With PBEsol, we obtain for Li2TaNbO6 [R-3] (+1% [11-20] uniaxial strain, lateral dimensions fixed) an energy relative to the unstrained cell of 0.732 meV/atom and a uniaxial stress, positive in tension of 2.679 GPa.
Calculations on TaNbAsP [Cm] (+0.75% uniaxial strain parallel to [010]) with PET-OMAD-S (machine-learned potential) yield an energy relative to the unstrained cell of 0.589 meV/atom and a uniaxial stress, positive in tension of 1.481 GPa.
With PET-MAD-S 1.6 (machine-learned potential), we obtain for HfZr2N3 [I4/mmm] (biaxially strained by -2% in the (100) plane) an energy relative to the unstrained cell of 12.79 meV/atom and a mean in-plane stress, positive in tension of -8.794 GPa.
Calculations on a nanosheet of Sb4Se3Te3 (biaxially strained in plane by +3%) with r²SCAN yield an energy relative to the unstrained cell of 10.63 meV/atom and a mean in-plane stress, positive in tension of 1.727 N/m.
With MACE-MPA-0 (machine-learned potential), we obtain for AlInO3 [R3c] (-4.5% [11-20] uniaxial strain, lateral dimensions fixed) an energy relative to the unstrained cell of 24.62 meV/atom and a uniaxial stress, positive in tension of -17.23 GPa.
With PET-MAD-S 1.6 (machine-learned potential), we obtain for high-temperature clinoenstatite (MgSiO3) [C2/c] (+2% uniaxial strain along [001], other dimensions held) an energy relative to the unstrained cell of 2.968 meV/atom and a uniaxial stress, positive in tension of 4.406 GPa.
Calculations on In2PAs [P-4m2] (+3% uniaxial strain parallel to [001]) with r²SCAN yield an energy relative to the unstrained cell of 4.269 meV/atom and a uniaxial stress, positive in tension of 1.801 GPa.
Calculations on HfWO5 [Pmm2] ((001) in-plane biaxial strain of +2%, no out-of-plane cell relaxation) with MACE-MPA-0 (machine-learned potential) yield an energy relative to the unstrained cell of 15.27 meV/atom and a mean in-plane stress, positive in tension of 7.958 GPa.
Calculations on Ge3Si [R3m] (-3% biaxial strain in the (10-10) plane) with PBEsol yield an energy relative to the unstrained cell of 21.10 meV/atom and a mean in-plane stress, positive in tension of -5.240 GPa.
Calculations on SiO2 [Pna21] (+1.5% uniaxial strain along [001]) with Tersoff (force field) yield an energy relative to the unstrained cell of 1.031 meV/atom and a uniaxial stress, positive in tension of 1.417 GPa.
Calculations on In2GaAlO6 [R3] (-1.5% uniaxial strain along [11-20]) with MACE-MPA-0+D3(BJ) (machine-learned potential) yield an energy relative to the unstrained cell of 1.844 meV/atom and a uniaxial stress, positive in tension of -3.617 GPa.
Calculations on cubic perovskite strontium titanate (-1.5% [001] uniaxial strain, lateral dimensions fixed) with PBEsol yield an energy relative to the unstrained cell of 3.290 meV/atom and a uniaxial stress, positive in tension of -5.649 GPa.
With PET-MAD-S 1.6+D3(BJ) (machine-learned potential), we obtain for CdI2-type MgBr2 [P-3m1] (+1% biaxial strain in the (0001) plane, other dimensions held) an energy relative to the unstrained cell of 1.304 meV/atom and a mean in-plane stress, positive in tension of 0.775 GPa.
With PET-OMAD-S (machine-learned potential), we obtain for HfZr5Ti4Si6 [Amm2] ((001) in-plane biaxial strain of +3%, no out-of-plane cell relaxation) an energy relative to the unstrained cell of 25.54 meV/atom and a mean in-plane stress, positive in tension of 7.537 GPa.
With PBE, we obtain for La3AgSiS7 [P63] ((0001) in-plane biaxial strain of -1.5%, no out-of-plane cell relaxation) an energy relative to the unstrained cell of 4.823 meV/atom and a mean in-plane stress, positive in tension of -2.173 GPa.
With PET-OMAD-S (machine-learned potential), we obtain for orthorhombic MnAl6 (biaxially strained by +1.5% in the (001) plane) an energy relative to the unstrained cell of 4.136 meV/atom and a mean in-plane stress, positive in tension of 2.897 GPa.
With PBEsol, we obtain for BaPbTi2O6 [Amm2] (-1.6% uniaxial strain along [001]) an energy relative to the unstrained cell of 1.816 meV/atom and a uniaxial stress, positive in tension of -2.663 GPa.
Calculations on Pt8GeSi3 [P2/m] (-0.5% biaxial strain in the (001) plane) with PET-OMAD-S (machine-learned potential) yield an energy relative to the unstrained cell of 0.697 meV/atom and a mean in-plane stress, positive in tension of -1.464 GPa.
Calculations on PdZnAl6 [Pmmm] (-1% uniaxial strain along [100]) with PET-MAD-S 1.6 (machine-learned potential) yield an energy relative to the unstrained cell of 0.433 meV/atom and a uniaxial stress, positive in tension of -0.939 GPa.
With PBEsol, we obtain for TaNbO5 [P21/m] (biaxially strained by -3% in the (001) plane) an energy relative to the unstrained cell of 30.49 meV/atom and a mean in-plane stress, positive in tension of -12.35 GPa.
Calculations on K2NiF4-type strontium orthotitanate (biaxially strained by +1.5% in the (100) plane) with PET-MAD-S 1.6+D3(BJ) (machine-learned potential) yield an energy relative to the unstrained cell of 5.361 meV/atom and a mean in-plane stress, positive in tension of 4.144 GPa.
With WC, we obtain for InGaPAs [P3m1] (+1.8% shear strain between [1-100] and [11-20]) an energy relative to the unstrained cell of 0.753 meV/atom and a shear stress of 0.576 GPa.
With r²SCAN, we obtain for alpha-cesium chloride ((111) in-plane biaxial strain of +1.5%, no out-of-plane cell relaxation) an energy relative to the unstrained cell of 1.443 meV/atom and a mean in-plane stress, positive in tension of 0.588 GPa.
Calculations on W3Mo [P2/m] ([001]–[010] shear strain: +1.5%) with EAM (force field) yield an energy relative to the unstrained cell of 1.641 meV/atom and a shear stress of 2.209 GPa.
With GFN1-xTB (tight binding), we obtain for GaIn6P7 [R3m] (biaxially strained by -1.6% in the (0001) plane) an energy relative to the unstrained cell of 5.195 meV/atom and a mean in-plane stress, positive in tension of -2.034 GPa.
Calculations on R-Nb2O5 [C2/m] (+1.5% uniaxial strain along [010], other dimensions held) with PBE yield an energy relative to the unstrained cell of 2.852 meV/atom and a uniaxial stress, positive in tension of 4.162 GPa.
Calculations on TaRu3 [Pm-3m] (+0.5% uniaxial strain parallel to [110]) with r²SCAN (remark: doubtful: the k-mesh, or the interpolation on it, may be too coarse) yield an energy relative to the unstrained cell of 0.356 meV/atom and a uniaxial stress, positive in tension of 1.748 GPa.
Calculations on CdI2-type hafnium disulfide (biaxially strained by -1.5% in the (0001) plane) with PET-OMAD-S+D3(BJ) (machine-learned potential) yield an energy relative to the unstrained cell of 4.753 meV/atom and a mean in-plane stress, positive in tension of -2.571 GPa.
With r²SCAN, we obtain for CsKClI [R3m] ([1-100]–[0001] shear strain: +3.38%) an energy relative to the unstrained cell of 1.696 meV/atom and a shear stress of 0.375 GPa.
Calculations on antifluorite rubidium sulfide ((001) in-plane biaxial strain of -3%, no out-of-plane cell relaxation) with r²SCAN yield an energy relative to the unstrained cell of 9.898 meV/atom and a mean in-plane stress, positive in tension of -1.403 GPa.
Calculations on GeSiO4 [Cmmm] ([010]–[100] shear strain: +4.5%) with PBE yield an energy relative to the unstrained cell of 4.765 meV/atom and a shear stress of 3.853 GPa.
With PBEsol, we obtain for La3NbO7 [Cmcm] (biaxially strained by -3.6% in the (001) plane) an energy relative to the unstrained cell of 32.49 meV/atom and a mean in-plane stress, positive in tension of -10.19 GPa.